Task: estimate the r2SCAN result for ordered BaMgGe$_{0.5}$Si$_{0.5}$ in P$\bar{6}$m2, hexagonal.
Answer: Ba-site V$_{zz}$ -2.83 ×10²¹ V/m², electric field gradient asymmetry η at the barium nucleus 0.00, modulus of the barium nuclear quadrupole coupling e²Qq/h 16.1 MHz, maximum barium nuclear quadrupole resonance (NQR) frequency 8.06 MHz, Ge-site V$_{zz}$ 0.62 ×10²¹ V/m² and electric field gradient asymmetry η at the germanium nucleus 0.00

Task: estimate the r2SCAN+U result for La$_2$ZnNiO$_6$ in R$\bar{3}$, rhombohedral.
Answer: La-site V$_{zz}$ 5.84 ×10²¹ V/m², electric field gradient asymmetry η at the lanthanum nucleus 0.00, modulus of the lanthanum nuclear quadrupole coupling e²Qq/h 29.1 MHz, maximum lanthanum nuclear quadrupole resonance (NQR) frequency 6.23 MHz, Zn-site V$_{zz}$ 0.60 ×10²¹ V/m² and electric field gradient asymmetry η at the zinc nucleus 0.00

Q: What does r2SCAN+rVV10 give for BiSb$_4$S$_8$ in F$\bar{4}$3m, cubic?
A: The Bi-site V$_{zz}$ is 0.00 ×10²¹ V/m², the Sb-site V$_{zz}$ is -3.84 ×10²¹ V/m², the electric field gradient asymmetry η at the antimony nucleus is 0.00, the modulus of the antimony nuclear quadrupole coupling e²Qq/h is 50.5 MHz and the maximum antimony nuclear quadrupole resonance (NQR) frequency is 15.1 MHz.

Task: estimate the r2SCAN result for GdYAg2Se4 in Cmm2.
Answer: Y-site V$_{zz}$ -0.57 ×10²¹ V/m² and electric field gradient asymmetry η at the yttrium nucleus 0.88

Q: What does r2SCAN give for SrYRh$_6$B$_4$ in Pmmm, orthorhombic?
A: The Sr-site V$_{zz}$ is 17.8 ×10²¹ V/m², the electric field gradient asymmetry η at the strontium nucleus is 0.07, the modulus of the strontium nuclear quadrupole coupling e²Qq/h is 131 MHz, the maximum strontium nuclear quadrupole resonance (NQR) frequency is 21.8 MHz, the Y-site V$_{zz}$ is 11.7 ×10²¹ V/m² and the electric field gradient asymmetry η at the yttrium nucleus is 0.14.

Task: estimate the r2SCAN result for La3Mg4Pd4 in Immm.
Answer: Mg-site V$_{zz}$ -0.55 ×10²¹ V/m², electric field gradient asymmetry η at the magnesium nucleus 0.65, modulus of the magnesium nuclear quadrupole coupling e²Qq/h 2.63 MHz and maximum magnesium nuclear quadrupole resonance (NQR) frequency 0.736 MHz

Q: What does r2SCAN give for ZrIrPtIn in I-4m2?
A: The Zr-site V$_{zz}$ is -2.37 ×10²¹ V/m², the electric field gradient asymmetry η at the zirconium nucleus is 0.00, the modulus of the zirconium nuclear quadrupole coupling e²Qq/h is 10.1 MHz, the maximum zirconium nuclear quadrupole resonance (NQR) frequency is 3.03 MHz, the In-site V$_{zz}$ is 4.32 ×10²¹ V/m² and the electric field gradient asymmetry η at the indium nucleus is 0.00.

Q: What does r2SCAN give for Zr$_3$InN in Cmcm, orthorhombic?
A: The In-site V$_{zz}$ is 16.7 ×10²¹ V/m², the electric field gradient asymmetry η at the indium nucleus is 0.44, the modulus of the indium nuclear quadrupole coupling e²Qq/h is 311 MHz, the maximum indium nuclear quadrupole resonance (NQR) frequency is 51.0 MHz, the N-site V$_{zz}$ is 0.61 ×10²¹ V/m² and the electric field gradient asymmetry η at the nitrogen nucleus is 0.63.

Q: What does r2SCAN give for YCu6O8Cl in Fm-3m?
A: The Y-site V$_{zz}$ is 0.98 ×10²¹ V/m², the electric field gradient asymmetry η at the yttrium nucleus is 0.83, the Cu-site V$_{zz}$ is -6.76 ×10²¹ V/m², the electric field gradient asymmetry η at the copper nucleus is 0.15, the modulus of the copper nuclear quadrupole coupling e²Qq/h is 35.9 MHz and the maximum copper nuclear quadrupole resonance (NQR) frequency is 18.0 MHz.

Task: estimate the r2SCAN result for La$_2$YRh in Pnma, orthorhombic.
Answer: La-site V$_{zz}$ -5.21 ×10²¹ V/m², electric field gradient asymmetry η at the lanthanum nucleus 0.75, modulus of the lanthanum nuclear quadrupole coupling e²Qq/h 26.0 MHz, maximum lanthanum nuclear quadrupole resonance (NQR) frequency 5.22 MHz, Y-site V$_{zz}$ -7.57 ×10²¹ V/m² and electric field gradient asymmetry η at the yttrium nucleus 0.20

Q: What does r2SCAN+U give for MnSc$_2$CrO$_6$ in P2$_1$/c, monoclinic?
A: The Cr-site V$_{zz}$ is 1.89 ×10²¹ V/m², the electric field gradient asymmetry η at the chromium nucleus is 0.70, the modulus of the chromium nuclear quadrupole coupling e²Qq/h is 6.86 MHz, the maximum chromium nuclear quadrupole resonance (NQR) frequency is 3.70 MHz, the Mn-site V$_{zz}$ is 1.32 ×10²¹ V/m² and the electric field gradient asymmetry η at the manganese nucleus is 0.35.

Task: estimate the r2SCAN+rVV10 result for CsVH$_2$Cl$_8$ in C2/m, monoclinic.
Answer: Cs-site V$_{zz}$ 6.42 ×10²¹ V/m², electric field gradient asymmetry η at the cesium nucleus 0.64, modulus of the cesium nuclear quadrupole coupling e²Qq/h 0.533 MHz, maximum cesium nuclear quadrupole resonance (NQR) frequency 0.109 MHz, V-site V$_{zz}$ -0.65 ×10²¹ V/m² and electric field gradient asymmetry η at the vanadium nucleus 0.83